compound & symmetry & theory & calculated band-gap energy [eV] \\
\hline
CuTl$_2$KCl$_5$ & Ibam & HSE06 hybrid DFT & 1.09 \\
ZnRu$_5$Ta$_4$ & P4/mmm & r2SCAN meta-GGA & 0.00 \\
Sn$_3$Ba$_2$S$_8$ & C2/m & HSE06 hybrid DFT & 1.95 \\
VAg$_3$SeS$_3$ & R3m & HSE06 hybrid DFT & 1.69 \\
Ti$_5$Na$_4$O$_{12}$ & P$\bar{3}$ & HSE06 hybrid DFT & 4.21 \\
AlMn$_4$Ti$_3$ & P4/mmm & r2SCAN meta-GGA & 0.00 \\
BaGeAs$_2$ & C2/c & HSE06 hybrid DFT & 1.20 \\
AlAu$_6$Pd & Amm2 & r2SCAN meta-GGA & 0.00 \\
AuCs$_2$Br & P4/mmm & r2SCAN+rVV10 & 2.60 \\
SrCu3Cr4O12 & Im-3 & HSE06 hybrid DFT & 0.00 \\
PdAg$_2$Tl$_2$O$_6$ & C2/m & HSE06 hybrid DFT & 1.36 \\
K2Zr(C2O4)3·2H2O & C2/c & HSE06 hybrid DFT & 4.43 \\
Li3TeI & P21/m & r2SCAN+rVV10 & 3.23 \\
Ca$_3$Tl$_2$Br$_8$ & C2/m & HSE06 hybrid DFT & 5.00 \\
YPdZn & Cmcm & r2SCAN meta-GGA & 0.00 \\
SnLi$_2$F$_6$ & P$\bar{3}$1m & HSE06 hybrid DFT & 7.83 \\
PtRh$_9$Ru$_2$ & P4/mmm & r2SCAN meta-GGA & 0.00 \\
PtCs$_2$P$_2$ & Cmcm & HSE06 hybrid DFT & 1.50 \\
CuCo & P3m1 & HSE06 hybrid DFT & 0.00 \\
MoW$_2$V & Immm & r2SCAN meta-GGA & 0.00 \\
PbNaB$_5$O$_9$ & P2$_1$/c & r2SCAN meta-GGA & 5.08 \\
Mn2Fe21B6 & Fm-3m & r2SCAN meta-GGA & 0.00 \\
Al$_2$Ir$_2$NiCoHf$_2$ & P$\bar{4}$m2 & r2SCAN meta-GGA & 0.00 \\
Tl2PaTe3O12 & R-3m & r2SCAN meta-GGA & 0.00 \\
RbTlZrS3 & P21/m & HSE06 hybrid DFT & 1.93 \\
C$_9$H$_9$N$_3$O$_2$ & P$\bar{1}$ & HSE06 hybrid DFT & 2.30 \\
MnSr$_2$Si$_2$O$_7$ melilite & - & HSE06 hybrid DFT & 4.35 \\
Ce$_2$Ge$_3$O$_9$ & P$\bar{1}$ & HSE06 hybrid DFT & 2.89 \\
C$_{28}$H$_{46}$Ni & P$\bar{1}$ & HSE06 hybrid DFT & 3.09 \\
Pu$_2$BrCl$_4$ & R$\bar{3}$m & HSE06 hybrid DFT & 0.00 \\
Ag$_2$KCs$_2$F$_7$ & I4/mmm & HSE06 hybrid DFT & 0.00 \\
HgSr$_2$I$_4$ & R$\bar{3}$m & r2SCAN+rVV10 & 3.61 \\